Relaxed structures from a DFT study of a free-standing (-111) film of 6 cation layers cut from monoclinic (P21/c) ZrO2; with 2 H2O taken up on each face, doped with 1 Ti for Zr per 44 Å² cell

They can include metastable forms, forms that only their symmetry keeps from distorting, and reference structures, such as a clean host or a free molecule. Many lattices were held, and may come from another functional. Learned potentials proposed many of the starting structures, and made any amorphous part.

A film (8 H, 52 O, 1 Ti and 23 Zr atoms), relaxed in r2SCAN+rVV10:
84
Lattice="6.7597 0 0 3.2553 6.5656 0 0 0 35.2" pbc="T T F"
H 1.595 0.864 7.025
H 5.059 0.229 7.168
H 3.855 1.231 7.223
O 4.863 1.172 7.26
O 2.256 1.296 7.573
H 1.763 3.47 7.812
O 8.569 4.339 8.247
O 5.607 3.631 8.818
O 0.2 0.085 8.964
Zr 3.679 4.527 9.361
Zr 5.448 1.588 9.461
O 3.476 2.484 9.531
Zr 2.108 0.916 9.636
O 7.315 6.532 9.59
Zr 7.111 4.539 9.934
O 7.411 2.339 10.25
O 5.19 5.482 10.519
O 2.344 4.682 10.844
O 5.24 1.833 11.503
O 2.392 1.154 11.901
O 6.929 4.289 12.073
Zr 7.177 2.059 12.405
O 0.221 0.029 12.639
Zr 5.427 5.709 12.701
O 4.116 4.113 12.905
Zr 8.914 5.023 12.866
Zr 3.918 2.089 13.088
O 7.41 6.434 13.451
O 1.924 3.017 13.63
O 5.869 2.253 13.993
O 5.229 6.047 14.715
O 9.172 5.277 15.079
O 3.686 1.858 15.246
Zr 7.185 6.207 15.599
O 6.986 4.172 15.781
Zr 2.181 3.261 15.86
Zr 5.671 2.595 16.01
O 0.862 1.693 16.098
Zr 3.912 6.229 16.291
O 4.171 4.006 16.623
O 5.434 0.589 16.803
O 5.873 6.394 17.179
O 1.988 3.603 17.872
O 5.928 2.842 18.258
O 3.691 6.001 18.435
Zr 3.941 3.775 18.771
O 3.744 1.747 18.995
Zr 5.691 0.843 19.06
Zr 2.431 0.158 19.182
O 7.629 5.829 19.241
Zr 7.435 3.809 19.456
O 0.937 1.576 19.806
O 5.446 4.726 19.973
O 2.626 4.002 20.343
O 5.52 1.115 21.082
O 2.69 0.378 21.427
O 7.204 3.562 21.59
Zr 0.729 1.326 21.912
Zr 5.706 4.941 22.233
O 3.774 5.887 22.253
O 4.387 3.372 22.362
Zr 2.442 4.27 22.373
Zr 4.131 1.364 22.657
O 7.712 5.678 23.02
O 2.193 2.288 23.091
O 6.146 1.671 23.531
O 5.564 5.152 24.269
O 2.759 4.447 24.575
O 3.888 1.085 24.707
Zr 7.509 5.443 25.132
Ti 6.203 1.77 25.306
O 1.181 0.941 25.422
Zr 2.591 2.501 25.634
O 7.395 3.353 25.589
Zr 4.156 5.498 25.757
O 5.787 0.028 26.051
O 4.82 3.046 26.064
O 6.088 5.652 26.764
H 4.983 3.274 26.989
O 3.106 4.304 27.215
H 6.131 6.54 27.218
O 2.68 1.612 27.475
H 2.4 4.749 27.695
H 3.078 2.134 28.175

A film (8 H, 52 O, 1 Ti and 23 Zr atoms), relaxed in r2SCAN+rVV10:
84
Lattice="6.7597 0 0 3.2553 6.5656 0 0 0 35" pbc="T T F"
H 1.561 0.86 7.011
H 5.028 0.234 7.159
H 3.821 1.233 7.21
O 4.828 1.177 7.249
O 2.222 1.293 7.559
H 8.482 3.489 7.798
O 8.531 4.356 8.235
O 5.57 3.646 8.808
O 0.162 0.096 8.954
Zr 3.643 4.54 9.35
Zr 5.41 1.601 9.449
O 3.438 2.496 9.511
Zr 2.071 0.929 9.624
O 7.28 6.546 9.585
Zr 7.074 4.552 9.925
O 7.374 2.352 10.235
O 5.153 5.495 10.509
O 9.069 4.686 10.836
O 5.202 1.857 11.489
O 2.355 1.172 11.887
O 6.891 4.304 12.063
Zr 7.141 2.076 12.392
O 0.182 0.043 12.612
Zr 5.388 5.725 12.689
O 4.08 4.131 12.91
Zr 8.875 5.043 12.856
Zr 3.882 2.103 13.074
O 7.368 6.451 13.435
O 1.886 3.033 13.617
O 5.833 2.251 13.981
O 5.185 6.09 14.7
O 9.13 5.304 15.064
O 3.646 1.877 15.235
Zr 7.139 6.228 15.59
O 6.941 4.19 15.733
Zr 2.141 3.285 15.838
Zr 5.63 2.619 15.994
O 7.585 1.719 16.11
Zr 3.873 6.251 16.276
O 4.126 4.031 16.597
O 5.393 0.609 16.791
O 5.834 6.385 17.177
O 1.937 3.673 17.844
O 5.879 2.882 18.232
O 3.644 6.027 18.424
Zr 3.894 3.808 18.747
O 3.688 1.775 18.921
Zr 5.645 0.872 19.028
Zr 2.374 0.208 19.183
O 7.585 5.868 19.281
Zr 7.392 3.831 19.431
O 0.869 1.614 19.789
O 5.399 4.755 19.959
O 2.581 3.981 20.322
O 5.443 1.215 21.042
O 2.628 0.452 21.411
O 7.16 3.6 21.58
Zr 7.391 1.388 21.95
O 3.69 5.925 22.108
Zr 5.647 4.999 22.157
Zr 2.382 4.337 22.344
O 4.327 3.435 22.376
Zr 4.132 1.408 22.625
O 7.611 5.721 22.986
O 2.164 2.331 23.142
O 6.061 1.651 23.518
O 5.404 5.32 24.191
O 2.68 4.605 24.519
O 3.883 1.094 24.765
Zr 7.454 5.486 25.125
O 1.075 0.871 25.399
Zr 2.506 2.592 25.375
O 7.299 3.475 25.444
Ti 4.168 5.615 25.513
Zr 5.836 1.865 25.561
O 4.366 3.349 25.983
O 8.962 6.402 26.183
O 5.819 5.676 26.701
H 5.832 6.556 27.125
O 2.294 2.053 27.397
O 6.455 2.251 27.744
H 7.46 2.165 27.77
H 6.277 3.197 27.849
H 2.946 2.439 27.989

A film (8 H, 52 O, 1 Ti and 23 Zr atoms), relaxed in r2SCAN+rVV10:
84
Lattice="6.7597 0 0 3.2553 6.5656 0 0 0 35" pbc="T T F"
H 1.533 0.857 7.014
H 4.997 0.221 7.153
H 3.795 1.225 7.211
O 4.803 1.164 7.248
O 2.195 1.288 7.562
H 8.464 3.457 7.804
O 8.51 4.328 8.237
O 5.547 3.622 8.809
O 0.14 0.073 8.953
Zr 5.388 1.578 9.449
Zr 3.62 4.516 9.35
O 3.418 2.473 9.518
Zr 2.049 0.906 9.626
O 7.257 6.521 9.579
Zr 7.052 4.528 9.925
O 7.351 2.329 10.237
O 5.131 5.472 10.51
O 9.046 4.666 10.836
O 5.181 1.829 11.491
O 2.333 1.147 11.888
O 6.869 4.278 12.064
Zr 7.118 2.049 12.394
O 0.161 0.017 12.614
Zr 5.368 5.7 12.69
O 4.06 4.105 12.911
Zr 8.854 5.016 12.857
Zr 3.86 2.077 13.076
O 7.348 6.425 13.435
O 1.865 3.007 13.618
O 5.813 2.223 13.983
O 5.165 6.069 14.7
O 9.111 5.28 15.064
O 3.626 1.851 15.236
Zr 7.121 6.203 15.59
O 6.92 4.164 15.727
Zr 2.12 3.26 15.838
Zr 5.609 2.595 15.994
O 7.567 1.695 16.117
Zr 3.853 6.226 16.278
O 4.106 4.007 16.595
O 5.374 0.585 16.792
O 5.817 6.349 17.178
O 1.915 3.664 17.841
O 5.862 2.862 18.23
O 3.625 6.008 18.427
Zr 3.877 3.787 18.745
O 3.668 1.751 18.9
Zr 5.624 0.854 19.029
Zr 2.356 0.185 19.181
O 7.572 5.849 19.293
Zr 7.372 3.813 19.428
O 0.851 1.597 19.787
O 5.381 4.733 19.955
O 2.569 3.938 20.321
O 5.415 1.227 21.041
O 2.621 0.432 21.401
O 7.144 3.606 21.584
Zr 7.372 1.37 21.933
O 3.67 5.91 22.089
Zr 5.638 4.992 22.168
Zr 2.356 4.324 22.338
O 4.315 3.436 22.436
Zr 4.099 1.394 22.639
O 7.628 5.74 23.022
O 2.126 2.304 23.118
O 6.057 1.616 23.521
O 5.468 5.46 24.158
O 2.621 4.561 24.475
O 3.849 1.16 24.78
Ti 7.447 5.449 25.019
O 7.208 3.635 25.249
Zr 2.422 2.602 25.369
Zr 5.789 1.876 25.528
O 1.01 1.045 25.608
Zr 4.13 5.537 25.607
O 4.34 3.425 26.013
O 8.832 6.353 26.056
O 6.091 5.637 26.647
H 6.254 6.458 27.129
O 2.181 2.513 27.437
O 6.373 2.483 27.654
H 7.385 2.479 27.727
H 6.127 3.422 27.665
H 2.827 2.963 27.986

A film (8 H, 52 O, 1 Ti and 23 Zr atoms), relaxed in r2SCAN+rVV10:
84
Lattice="6.7597 0 0 3.2553 6.5656 0 0 0 34.9" pbc="T T F"
H 1.553 0.869 7.014
H 5.015 0.231 7.157
H 3.813 1.236 7.215
O 4.82 1.174 7.254
O 2.214 1.301 7.563
H 1.723 3.472 7.804
O 8.529 4.343 8.237
O 5.567 3.635 8.807
O 0.16 0.086 8.953
Zr 5.408 1.591 9.45
Zr 3.64 4.53 9.35
O 3.437 2.486 9.517
Zr 2.068 0.919 9.627
O 7.276 6.535 9.583
Zr 7.071 4.542 9.924
O 7.371 2.342 10.238
O 5.15 5.485 10.509
O 9.066 4.68 10.836
O 5.2 1.845 11.491
O 2.352 1.161 11.889
O 6.889 4.294 12.064
Zr 7.138 2.066 12.394
O 0.18 0.033 12.615
Zr 5.386 5.715 12.69
O 4.078 4.121 12.91
Zr 8.873 5.032 12.856
Zr 3.88 2.093 13.076
O 7.367 6.441 13.437
O 1.884 3.024 13.619
O 5.831 2.241 13.983
O 5.183 6.08 14.701
O 9.129 5.294 15.066
O 3.644 1.867 15.236
Zr 7.138 6.217 15.591
O 6.94 4.179 15.734
Zr 2.14 3.275 15.84
Zr 5.628 2.609 15.996
O 7.584 1.709 16.113
Zr 3.872 6.241 16.279
O 4.124 4.021 16.6
O 5.392 0.599 16.793
O 5.833 6.373 17.178
O 1.935 3.665 17.848
O 5.88 2.873 18.234
O 3.644 6.019 18.428
Zr 3.895 3.799 18.749
O 3.686 1.766 18.919
Zr 5.641 0.865 19.031
Zr 2.375 0.196 19.184
O 7.586 5.858 19.281
Zr 7.392 3.824 19.436
O 0.868 1.605 19.794
O 5.4 4.745 19.958
O 2.583 3.97 20.328
O 5.437 1.216 21.043
O 2.633 0.433 21.408
O 7.165 3.608 21.594
Zr 7.378 1.365 21.941
O 3.695 5.912 22.15
Zr 5.665 5.002 22.165
O 4.334 3.436 22.379
Zr 2.39 4.314 22.352
Zr 4.123 1.419 22.644
O 7.678 5.759 22.993
O 2.142 2.294 23.115
O 6.056 1.637 23.525
O 5.5 5.334 24.182
O 2.667 4.427 24.543
O 3.86 1.24 24.799
Zr 7.506 5.479 25.098
Ti 2.25 2.404 25.245
O 7.299 3.459 25.336
O 1.127 1.008 25.392
Zr 5.842 1.925 25.556
Zr 4.169 5.397 25.662
O 9.021 6.42 26.141
O 4.604 3.486 26.193
O 6.077 5.78 26.739
H 2.879 0.12 27.086
O 2.448 2.324 27.147
H 3.258 2.809 27.376
O 6.607 2.253 27.729
H 7.602 2.293 27.707
H 6.318 3.163 27.886

A film (8 H, 52 O, 1 Ti and 23 Zr atoms), relaxed in r2SCAN+rVV10:
84
Lattice="6.7597 0 0 3.2553 6.5656 0 0 0 34.9" pbc="T T F"
H 1.528 0.869 7.005
H 4.993 0.234 7.154
H 3.789 1.238 7.207
O 4.796 1.178 7.247
O 2.189 1.301 7.553
H 8.455 3.483 7.792
O 8.503 4.352 8.227
O 5.542 3.643 8.799
O 0.133 0.094 8.947
Zr 3.614 4.538 9.342
Zr 5.382 1.599 9.444
O 3.41 2.494 9.507
Zr 2.042 0.927 9.618
O 7.251 6.543 9.578
Zr 7.046 4.549 9.916
O 7.345 2.35 10.23
O 5.124 5.493 10.5
O 9.04 4.686 10.827
O 5.174 1.854 11.485
O 2.327 1.17 11.881
O 6.864 4.302 12.055
Zr 7.112 2.073 12.387
O 0.154 0.042 12.609
Zr 5.362 5.723 12.678
Zr 8.848 5.038 12.847
O 4.053 4.129 12.897
Zr 3.851 2.103 13.069
O 7.344 6.45 13.427
O 1.858 3.032 13.613
O 5.806 2.256 13.975
O 5.161 6.08 14.689
O 9.106 5.298 15.057
O 3.618 1.879 15.228
Zr 7.118 6.226 15.577
O 6.92 4.19 15.74
Zr 2.114 3.284 15.843
Zr 5.603 2.621 15.988
O 7.56 1.719 16.103
Zr 3.85 6.248 16.264
O 4.101 4.029 16.597
O 5.369 0.61 16.773
O 5.809 6.392 17.156
O 1.927 3.664 17.862
O 5.854 2.882 18.22
O 3.621 6.018 18.408
Zr 3.874 3.802 18.745
O 3.663 1.778 18.915
Zr 5.627 0.867 19.006
Zr 2.354 0.203 19.157
O 7.566 5.865 19.256
Zr 7.362 3.828 19.439
O 0.864 1.611 19.752
O 5.378 4.754 19.923
O 2.565 4.009 20.386
O 5.431 1.267 20.99
O 2.588 0.43 21.388
O 7.128 3.57 21.536
Zr 7.39 1.409 21.914
Zr 5.669 4.982 22.112
O 3.618 5.878 22.077
Ti 2.477 4.367 22.25
O 4.273 3.475 22.351
Zr 4.11 1.422 22.556
O 7.71 5.694 22.828
O 2.166 2.388 23.026
O 6.051 1.677 23.453
O 5.505 5.364 24.093
O 2.654 4.562 24.382
O 3.903 1.117 24.677
Zr 7.506 5.485 24.964
Zr 2.457 2.573 25.272
O 1.088 0.991 25.357
O 7.277 3.508 25.362
Zr 5.876 1.886 25.493
Zr 4.151 5.518 25.569
O 4.368 3.385 25.96
O 8.988 6.403 26.112
O 6.018 5.702 26.671
H 2.815 0.01 27.096
O 2.312 2.157 27.338
H 7.498 2.228 27.702
O 6.486 2.294 27.681
H 6.301 3.239 27.779
H 2.97 2.582 27.895

A film (8 H, 52 O, 1 Ti and 23 Zr atoms), relaxed in r2SCAN+rVV10:
84
Lattice="6.7597 0 0 3.2553 6.5656 0 0 0 34.9" pbc="T T F"
H 1.527 0.852 6.984
H 4.995 0.226 7.135
H 3.788 1.225 7.185
O 4.795 1.169 7.225
O 2.188 1.284 7.532
H 8.45 3.479 7.774
O 8.499 4.347 8.21
O 5.537 3.636 8.783
O 0.128 0.086 8.93
Zr 3.609 4.531 9.326
Zr 5.377 1.592 9.425
O 3.405 2.486 9.485
Zr 2.038 0.919 9.598
O 7.247 6.536 9.561
Zr 7.041 4.542 9.9
O 7.341 2.343 10.21
O 5.12 5.485 10.484
O 9.036 4.676 10.812
O 5.168 1.849 11.464
O 2.322 1.162 11.861
O 6.858 4.294 12.038
Zr 7.108 2.065 12.365
O 0.15 0.033 12.587
Zr 5.357 5.715 12.663
Zr 8.842 5.032 12.833
O 4.049 4.122 12.888
Zr 3.846 2.093 13.05
O 7.337 6.442 13.41
O 1.853 3.023 13.59
O 5.8 2.24 13.954
O 5.155 6.084 14.674
O 9.1 5.296 15.041
O 3.613 1.869 15.211
Zr 7.11 6.22 15.567
O 6.907 4.182 15.7
Zr 2.105 3.279 15.819
Zr 5.598 2.612 15.961
O 7.553 1.711 16.082
Zr 3.849 6.244 16.25
O 4.095 4.022 16.572
O 5.365 0.604 16.762
O 5.806 6.372 17.154
O 1.898 3.671 17.819
O 5.852 2.875 18.201
O 3.621 6.025 18.403
Zr 3.861 3.794 18.711
O 3.665 1.764 18.906
Zr 5.624 0.866 18.981
Zr 2.354 0.184 19.174
O 7.567 5.861 19.235
Zr 7.333 3.839 19.421
O 0.871 1.628 19.772
O 5.358 4.738 19.938
O 2.537 3.949 20.28
O 5.457 1.223 20.988
O 2.633 0.358 21.384
O 7.081 3.696 21.588
Zr 7.418 1.373 21.895
O 3.736 5.899 22.024
Ti 5.533 4.942 22.091
O 4.394 3.493 22.288
Zr 2.362 4.36 22.253
Zr 4.137 1.367 22.541
O 7.762 5.827 22.91
O 2.205 2.336 23.012
O 6.087 1.649 23.448
O 5.513 5.314 23.963
O 2.661 4.526 24.412
O 3.923 1.135 24.703
Zr 7.509 5.5 24.97
O 1.124 0.981 25.342
Zr 2.483 2.557 25.304
O 7.296 3.506 25.366
Zr 5.901 1.89 25.467
Zr 4.178 5.511 25.498
O 4.401 3.399 25.96
O 9.024 6.398 26.079
O 6.023 5.718 26.617
H 2.795 0.036 27.03
O 2.354 2.109 27.354
H 7.505 2.181 27.715
O 6.5 2.254 27.68
H 6.319 3.199 27.786
H 3.011 2.53 27.916

A film (8 H, 52 O, 1 Ti and 23 Zr atoms), relaxed in r2SCAN+rVV10:
84
Lattice="6.7597 0 0 3.2553 6.5656 0 0 0 34.9" pbc="T T F"
H 1.542 0.883 7.005
H 5.004 0.254 7.158
O 4.805 1.197 7.249
H 3.797 1.255 7.21
O 2.201 1.317 7.554
H 8.461 3.508 7.794
O 8.51 4.376 8.231
O 5.548 3.666 8.802
O 0.141 0.117 8.95
Zr 3.621 4.561 9.346
Zr 5.388 1.623 9.444
O 3.417 2.516 9.507
O 4.003 0 9.582
Zr 2.049 0.949 9.62
Zr 7.052 4.572 9.92
O 7.352 2.373 10.231
O 5.131 5.515 10.505
O 9.047 4.708 10.831
O 5.18 1.878 11.485
O 2.333 1.192 11.883
O 6.869 4.325 12.058
Zr 7.119 2.095 12.387
O 0.16 0.064 12.608
Zr 5.367 5.745 12.686
O 4.059 4.152 12.907
Zr 8.852 5.065 12.851
Zr 3.859 2.124 13.07
O 7.346 6.472 13.432
O 1.864 3.055 13.611
O 5.811 2.273 13.976
O 5.164 6.111 14.697
O 9.107 5.328 15.061
O 3.625 1.898 15.23
Zr 7.116 6.249 15.59
O 6.918 4.212 15.731
Zr 2.119 3.308 15.828
Zr 5.608 2.638 15.987
O 7.562 1.741 16.097
Zr 3.852 6.276 16.277
O 4.107 4.054 16.588
O 5.371 0.632 16.795
O 5.812 6.409 17.178
O 1.917 3.684 17.833
O 5.861 2.898 18.228
O 3.621 6.05 18.421
Zr 3.881 3.835 18.732
O 3.67 1.796 18.901
Zr 5.611 0.889 19.036
Zr 2.359 0.236 19.189
O 7.568 5.884 19.27
Zr 7.369 3.848 19.414
O 0.826 1.617 19.802
O 5.385 4.785 19.945
O 2.565 3.997 20.292
O 5.363 1.238 21.071
O 2.676 0.516 21.422
O 7.139 3.61 21.551
Zr 7.395 1.395 21.94
Zr 5.695 5.077 22.136
O 3.712 5.924 22.079
Zr 2.36 4.34 22.298
O 4.329 3.377 22.354
Ti 4.205 1.549 22.561
O 7.636 5.741 22.907
O 2.152 2.353 23.074
O 5.989 1.662 23.442
O 5.442 5.315 24.143
O 2.612 4.572 24.463
O 3.888 1.166 24.617
Zr 7.434 5.526 25.017
O 1.033 0.992 25.343
Zr 2.432 2.555 25.285
O 7.24 3.52 25.38
Zr 5.822 1.912 25.494
Zr 4.103 5.535 25.62
O 4.322 3.385 26.022
O 8.925 6.447 26.143
O 5.97 5.76 26.704
H 2.745 0.079 27.121
O 2.302 2.045 27.342
H 7.467 2.169 27.71
O 6.462 2.264 27.695
H 6.3 3.209 27.819
H 2.965 2.469 27.895

A film (8 H, 52 O, 1 Ti and 23 Zr atoms), relaxed in r2SCAN+rVV10:
84
Lattice="6.7597 0 0 3.2553 6.5656 0 0 0 34.9" pbc="T T F"
H 1.532 0.935 6.985
H 4.991 0.275 7.108
O 4.804 1.219 7.215
H 3.798 1.287 7.182
O 2.193 1.362 7.538
H 1.723 3.468 7.786
O 8.521 4.346 8.208
O 5.554 3.648 8.781
O 0.15 0.107 8.918
Zr 3.628 4.549 9.321
Zr 5.396 1.608 9.422
O 3.427 2.507 9.51
O 7.259 6.552 9.528
Zr 2.056 0.938 9.598
Zr 7.06 4.559 9.892
O 7.359 2.359 10.215
O 5.139 5.505 10.478
O 9.049 4.719 10.801
O 5.194 1.831 11.466
O 2.341 1.168 11.863
O 6.879 4.308 12.031
Zr 7.125 2.076 12.371
O 0.172 0.047 12.616
Zr 5.375 5.724 12.661
O 4.061 4.126 12.842
Zr 8.865 5.038 12.824
Zr 3.873 2.105 13.045
O 7.358 6.447 13.416
O 1.874 3.034 13.59
O 5.818 2.286 13.954
O 5.176 6.025 14.681
O 9.127 5.275 15.04
O 3.636 1.881 15.199
Zr 7.128 6.21 15.552
Zr 2.137 3.263 15.818
O 6.942 4.185 15.769
Zr 5.606 2.62 15.987
O 7.567 1.704 16.074
Zr 3.852 6.225 16.264
O 5.367 0.6 16.749
O 4.106 4.006 16.658
O 5.819 6.43 17.129
O 1.979 3.666 17.83
O 5.866 2.85 18.181
O 3.61 6.033 18.383
Ti 3.794 3.7 18.708
O 3.657 1.86 18.871
Zr 5.63 0.87 18.964
Zr 2.305 0.158 19.117
O 7.53 5.874 19.223
Zr 7.351 3.827 19.338
O 0.856 1.615 19.724
O 5.312 4.697 19.834
O 2.627 3.982 20.191
O 5.427 1.21 20.972
O 2.607 0.429 21.319
O 7.167 3.607 21.471
Zr 7.377 1.374 21.866
O 3.676 5.914 22.04
Zr 5.635 4.988 22.06
Zr 2.379 4.321 22.224
O 4.315 3.428 22.313
Zr 4.115 1.394 22.544
O 7.628 5.734 22.864
O 2.144 2.308 23.036
O 6.053 1.643 23.444
O 5.453 5.329 24.084
O 2.603 4.537 24.409
O 3.884 1.114 24.691
Zr 7.443 5.479 24.998
Zr 2.428 2.541 25.303
O 1.061 0.97 25.393
O 7.241 3.49 25.368
Zr 5.848 1.867 25.483
Zr 4.116 5.494 25.567
O 4.335 3.371 25.976
O 8.948 6.388 26.113
O 5.98 5.69 26.683
H 6.021 6.565 27.108
O 2.29 2.127 27.363
H 7.448 2.198 27.719
O 6.441 2.265 27.686
H 6.254 3.209 27.787
H 2.951 2.556 27.915

A film (8 H, 52 O, 1 Ti and 23 Zr atoms), relaxed in r2SCAN+rVV10:
84
Lattice="6.7597 0 0 3.2553 6.5656 0 0 0 34.9" pbc="T T F"
H 1.517 0.898 6.988
H 4.976 0.26 7.129
O 4.781 1.203 7.226
H 3.774 1.265 7.189
O 2.177 1.328 7.539
H 8.445 3.495 7.783
O 8.491 4.365 8.216
O 5.527 3.658 8.787
O 0.122 0.111 8.93
Zr 3.599 4.553 9.332
Zr 5.369 1.614 9.425
O 3.397 2.51 9.503
O 7.234 6.558 9.549
Zr 2.03 0.94 9.602
Zr 7.029 4.566 9.904
O 7.333 2.366 10.216
O 5.109 5.508 10.491
O 9.023 4.715 10.814
O 5.162 1.848 11.467
O 2.312 1.174 11.867
O 6.846 4.317 12.041
Zr 7.099 2.083 12.366
O 0.144 0.055 12.62
Zr 5.345 5.733 12.68
Zr 8.83 5.053 12.836
O 4.034 4.139 12.879
Zr 3.837 2.111 13.05
O 7.325 6.457 13.426
O 1.842 3.045 13.586
O 5.786 2.281 13.947
O 5.16 6.07 14.708
O 9.083 5.306 15.046
O 3.6 1.872 15.203
Zr 7.097 6.225 15.58
O 6.898 4.199 15.741
Zr 2.101 3.28 15.81
Zr 5.588 2.617 15.957
O 7.541 1.714 16.056
Zr 3.822 6.249 16.272
O 4.103 4.025 16.551
O 5.348 0.618 16.749
O 5.791 6.432 17.234
O 1.91 3.677 17.791
O 5.828 2.852 18.21
O 3.566 5.971 18.352
Zr 3.883 3.833 18.703
O 3.611 1.721 18.887
Zr 5.649 0.836 18.971
Ti 2.47 0.248 19.088
O 7.522 5.887 19.222
Zr 7.354 3.832 19.356
O 0.939 1.535 19.652
O 5.391 4.831 19.842
O 2.555 3.995 20.237
O 5.478 1.24 20.944
O 2.658 0.463 21.291
O 7.152 3.588 21.474
Zr 0.684 1.37 21.819
Zr 5.665 5.033 22.045
O 3.703 5.925 22.037
Zr 2.391 4.329 22.25
O 4.345 3.447 22.267
Zr 4.158 1.421 22.528
O 7.653 5.746 22.852
O 2.18 2.319 23.031
O 6.098 1.635 23.422
O 5.48 5.36 24.079
O 2.636 4.554 24.413
O 3.92 1.136 24.676
Zr 7.472 5.501 24.994
Zr 2.466 2.557 25.302
O 7.274 3.508 25.339
O 1.1 0.99 25.407
Zr 5.89 1.884 25.457
Zr 4.15 5.511 25.565
O 4.375 3.39 25.962
O 8.98 6.408 26.104
O 6.02 5.697 26.682
H 2.812 0 27.119
O 2.321 2.181 27.364
H 7.472 2.243 27.708
O 6.467 2.303 27.663
H 6.27 3.247 27.753
H 2.984 2.611 27.912
